DFT results

excess La atom in non-crystalline In<sub>2</sub>O<sub>3</sub>, charge: +3, configurational average over supercells; r²SCAN (remark: a learned potential made the glass); Bader charge on the lanthanum (La) atom at the migration transition state 2.13 e; total magnetisation at the diffusion saddle point 0.0 Bohr magnetons; nearest-neighbor distance of La at the transition state of migration 2.25 Å; transition-state strain energy of the glass matrix for migration 7.68 eV
an extra La atom in amorphous La2Si2O7, charge +3, mean over cells; r²SCAN (remark: a learned potential made the glass); Bader charge on the lanthanum (La) atom at the migration transition state 2.17 e; total magnetisation at the diffusion saddle point 0.0 Bohr magnetons; nearest-neighbor distance of La at the transition state of migration 2.27 Å; transition-state strain energy of the glass matrix for migration 6.69 eV
Rh in Fm-3m, cubic, brittle cleavage along a (111) sheet of La solutes occupying Rh lattice sites, La coverage 4.0 atoms nm⁻² or 1 per 4 primitive 1×1 cells of the plane, no net cell charge, cut through a 2.19 Å interlayer gap, La embedded in the bulk before separation; r²SCAN (remark: r2SCAN probably overstates the clean faces' magnetism); La Bader charge 1.23 e; shortest La-Rh interatomic distance 2.687 Å; expansion perpendicular to the sheet 0.34 Å